compound & symmetry & functional & remark & result \\
\hline
BaCaZnCd & F-43m & DFT-PBEsol & - & elastic tensor component C$_{44}$ 17.02 GPa; polarization-averaged intraband plasma energy 3.819 eV; ρ$_{0λ}$ averaged over transport directions 16.82 10⁻¹⁶ Ω m²; Hill-averaged Poisson ratio 0.287; v$_{L}$ (polycrystal) 3.121 km/s; transverse acoustic velocity v$_{T}$ in polycrystalline form 1.706 km/s \\
CsLiZnO2 & P3m1 & MACE-MPA-0 (machine-learned potential) & - & elastic tensor component C$_{44}$ 24.61 GPa; Hill-averaged Poisson ratio 0.266; v$_{L}$ (polycrystal) 4.456 km/s; transverse acoustic velocity v$_{T}$ in polycrystalline form 2.516 km/s; Θ$_{D}$ (elastic) 335.2 K \\
CdLaSi$_{2}$ & No. 164 & PET-MAD-S 1.6 (machine-learned potential) & - & elastic tensor component C$_{44}$ 26.91 GPa; Hill-averaged Poisson ratio 0.315; v$_{L}$ (polycrystal) 4.455 km/s; transverse acoustic velocity v$_{T}$ in polycrystalline form 2.317 km/s; Θ$_{D}$ (elastic) 269.9 K \\
ordered K$_{0.5}$Na$_{0.5}$InSi & No. 99 & PET-OMat-S (machine-learned potential) & - & elastic tensor component C$_{44}$ 10.51 GPa; Hill-averaged Poisson ratio 0.301; v$_{L}$ (polycrystal) 3.468 km/s; transverse acoustic velocity v$_{T}$ in polycrystalline form 1.849 km/s; Θ$_{D}$ (elastic) 203.1 K \\
SnBaKRbI$_{6}$ & No. 146 & MACE-MPA-0 (machine-learned potential) & - & elastic tensor component C$_{44}$ 5.51 GPa; ω$_{max}$(Γ) of the simulation cell 97.95 1/cm; Hill-averaged Poisson ratio 0.365; v$_{L}$ (polycrystal) 2.358 km/s; transverse acoustic velocity v$_{T}$ in polycrystalline form 1.087 km/s; Θ$_{D}$ (elastic) 97.91 K \\
Zn$_{2}$Cu$_{2}$MgO$_{5}$ & No. 160 & SevenNet-l3i5 (machine-learned potential) & - & elastic tensor component C$_{44}$ 19.08 GPa; Hill-averaged Poisson ratio 0.408; v$_{L}$ (polycrystal) 5.429 km/s; transverse acoustic velocity v$_{T}$ in polycrystalline form 2.144 km/s; Θ$_{D}$ (elastic) 315.1 K \\
zinc titanium nitride & No. 122 & PET-OMat-S (machine-learned potential) & - & elastic tensor component C$_{44}$ 76.92 GPa; Hill-averaged Poisson ratio 0.334; v$_{L}$ (polycrystal) 6.910 km/s; transverse acoustic velocity v$_{T}$ in polycrystalline form 3.451 km/s; Θ$_{D}$ (elastic) 499.4 K \\
PtSrTeO$_{6}$ & No. 149 & MACE-MPA-0 (machine-learned potential) & - & elastic tensor component C$_{44}$ 31.96 GPa; Hill-averaged Poisson ratio 0.309; v$_{L}$ (polycrystal) 4.851 km/s; transverse acoustic velocity v$_{T}$ in polycrystalline form 2.549 km/s; Θ$_{D}$ (elastic) 345.5 K \\
InAuMg & No. 216 & DFT-PBEsol & - & elastic tensor component C$_{44}$ 22.97 GPa; Hill-averaged Poisson ratio 0.364; v$_{L}$ (polycrystal) 3.494 km/s; transverse acoustic velocity v$_{T}$ in polycrystalline form 1.615 km/s; Θ$_{D}$ (elastic) 193.0 K \\
ordered InP$_{0.5}$As$_{0.5}$ & No. 166 & DFT-PBEsol & - & elastic tensor component C$_{44}$ 23.33 GPa; Hill-averaged Poisson ratio 0.282; Vickers hardness (empirical model) 4.221 GPa; v$_{L}$ (polycrystal) 4.226 km/s; transverse acoustic velocity v$_{T}$ in polycrystalline form 2.329 km/s; Θ$_{D}$ (elastic) 257.5 K \\
TiHf4AlC2 & P-6m2 & MACE-MPA-0 (machine-learned potential) & - & elastic tensor component C$_{44}$ 59.39 GPa; Hill-averaged Poisson ratio 0.274; v$_{L}$ (polycrystal) 4.927 km/s; transverse acoustic velocity v$_{T}$ in polycrystalline form 2.750 km/s; Θ$_{D}$ (elastic) 356.4 K \\
Cu$_{3}$Zn$_{5}$ & No. 123 & PET-OMAD-S (machine-learned potential) & doubtful: it relaxed to a cell whose proportions differ from the given one's by over 8% & elastic tensor component C$_{44}$ 71.85 GPa; Hill-averaged Poisson ratio 0.310; v$_{L}$ (polycrystal) 4.589 km/s; transverse acoustic velocity v$_{T}$ in polycrystalline form 2.409 km/s; Θ$_{D}$ (elastic) 344.2 K \\
ordered RhZn$_{0.5}$Mg$_{0.5}$ & No. 123 & MACE-MPA-0 (machine-learned potential) & - & elastic tensor component C$_{44}$ 85.34 GPa; Hill-averaged Poisson ratio 0.274; v$_{L}$ (polycrystal) 5.072 km/s; transverse acoustic velocity v$_{T}$ in polycrystalline form 2.831 km/s; Θ$_{D}$ (elastic) 383.6 K \\
Ni$_{2}$TaAs$_{2}$ & No. 164 & PET-OMat-S (machine-learned potential) & - & elastic tensor component C$_{44}$ 9.41 GPa; Hill-averaged Poisson ratio 0.415 \\
YAgSe2 & P3m1 & PET-MAD-S 1.6+D3(BJ) (machine-learned potential) & - & elastic tensor component C$_{44}$ 5.30 GPa; Hill-averaged Poisson ratio 0.394; v$_{L}$ (polycrystal) 3.623 km/s; transverse acoustic velocity v$_{T}$ in polycrystalline form 1.516 km/s; Θ$_{D}$ (elastic) 172.5 K \\
Mn3Si4 & I4/mmm & PET-OMat-S (machine-learned potential) & - & elastic tensor component C$_{44}$ 65.80 GPa; Hill-averaged Poisson ratio 0.315; v$_{L}$ (polycrystal) 7.692 km/s; transverse acoustic velocity v$_{T}$ in polycrystalline form 3.998 km/s; Θ$_{D}$ (elastic) 595.4 K \\